DFT results

MoPd₅, (10-10) slab, ~8 Å thick ({11-20} of the parent hexagonal lattice), outermost Pd replaced by Ni; DFT (PBEsol) (remark: doubtful); largest spin moment on one atom 0.246 μB
cubic indium digermanate, Cu_Ge, 1-in-8 replacement; DFT (PBEsol); net spin moment of the cell 1 μB; largest spin moment on one atom 0.402 μB
Ta₅Nb₄Pt (No. 123); PET-OMat-S (machine-learned potential); lowest optical phonon at the zone centre (negative if imaginary) 32.13 cm⁻¹
HfW₃C₄ (No. 2), Zr_W (site 2 of 2), 1-in-12 replacement; DFT (PBEsol); substitution energy -2.7 eV
Cd₆ZnS₂Se₅ (No. 160), Zn_Cd× (site 1 of 6), pure-element reservoirs, 42-atom supercell; SevenNet-0 (machine-learned potential); formation energy -0.2 eV
HfIrCu₄ (No. 216), Ta_Hf, 1-in-4 replacement; r2SCAN+SOC; density of states within about 0.4 eV of the Fermi level 0.547 states/eV per atom
KTiS2 (R3m), neutral Ti vacancy, 28-atom cell; DFT (r2SCAN); density of states within about 0.4 eV of the Fermi level 0.398 states/eV per atom
(100) MgHfBi surface (No. 129), 8.7 Å thick film; vdW-DF3-opt1; work function 4.1 eV
Y4CS3 (I4/mmm), (100) surface, 13.4 Å film; r2SCAN+D3(BJ); work function 2.3 eV
FePd₂Ni₅ (No. 139), Vac_Fe×, 32-atom simulation cell; HISS (remark: doubtful: the cells may be in different spin or electronic states, so their differences needn't come from the stated change); density of states within about 0.4 eV of the Fermi level 0.268 states/eV per atom; spin polarisation near the Fermi level -11.84 %; net spin moment of the cell 30.55 μB; largest spin moment on one atom 3.379 μB
Y₄Ru₆SiGe₉ (No. 2), closely spaced dopants; HSE12s; calculated gap between filled and empty levels 0.000 eV
Fr₂ZnTe₂ (No. 15), As_Te, 1-in-12 replacement; DD-r2SCANH (remark: doubtful); calculated widest gap near the Fermi level 2.045 eV
Ru6Ge2Si (P-62m); r2SCAN+rVV10; volume 13 Å³ per atom
Ru₂B₃ (No. 194), Au_Ru, 1-in-16 replacement; MS-B86bl (remark: doubtful: it includes the strain energy of another functional's geometry); substitution energy 3.8 eV
Sb₂Te₃Se₂ (No. 8); HSE06+D3(BJ) (remark: doubtful); mean electron effective mass 0.16 electron masses
Y8GaSb3Te4 (R-3m); SOGGA; density of states within about 0.4 eV of the Fermi level 0.327 states/eV per atom
BaIn₃Bi, (100) slab, about 7 Å thick, with gallium in place of the outermost indium; hybrid DFT (HSE06); work function 3.2 eV
Tl2NiBr4 (P4/mmm); DFT (PBEsol) (remark: doubtful: the gap is so narrow that the bands may be inverted); mean electron effective mass 0.80 electron masses
MgAgPdAl₂ (No. 2); DFT (r2SCAN); formation energy -0.4 eV per atom
MgLaPt (No. 129), Au_Pt, 1-in-8 replacement; hybrid DFT (HSE06) (remark: doubtful: it includes the strain energy of another functional's geometry); substitution energy 1.0 eV
LaYBiSc₃O₉ (No. 8); DFT (PBEsol) (remark: doubtful); mean electron effective mass 1.85 electron masses
Au₃Ag₇Sn (No. 156); TM; density of states within about 0.4 eV of the Fermi level 0.293 states/eV per atom
magnetite (Fe3O4) (Fd-3m), Br substituting for O, 1 in 16; DFT (PBEsol) (remark: doubtful: the cells may be in different spin or electronic states, so their differences needn't come from the stated change); substitution energy 4.2 eV
BeHgZn2S4 (R3m), (11-20) surface, 5.6 Å film; DFT (r2SCAN); ionization potential 6.3 eV
Ta₂CrS₅Se (No. 8), free-standing 2D crystal, 1 layer thick; HSE06+D3(BJ) (remark: doubtful: it includes the strain energy of another functional's geometry); formation energy -0.9 eV per atom
NbRu3 (I4/mmm); DFT (r2SCAN); density of states within about 0.4 eV of the Fermi level 1.024 states/eV per atom
cadmium(II) selenide (No. 225), Gd_Cd, 1-in-16 replacement; hybrid DFT (HSE06); net spin moment of the cell 7 μB; largest spin moment on one atom 7.002 μB
LaCuIn₂ (No. 63); PET-OMat-S (machine-learned potential); lowest optical phonon at the zone centre (negative if imaginary) 57.11 cm⁻¹
PtPd (No. 187), Pd_Pt×, 36-site supercell, μ_Pt at the Pt-rich limit; DFT (r2SCAN); formation energy 0.1 eV
Ge3N4, (0001) film, about 8 Å thick; HSEsol; ionization potential 6.8 eV
(10-10) LaRuZn surface (No. 189), 18.0 Å thick film; PET-MAD-S 1.6 (machine-learned potential); surface energy 1.1 J/m²
Ga₄Al₃Sb₇ (No. 1), Vac_Al× (site 1 of 2), 28-atom simulation cell; DFT (r2SCAN); mean outward shift of the defect site's first shell of neighbours -0.285 Å; largest shift of a host atom 0.347 Å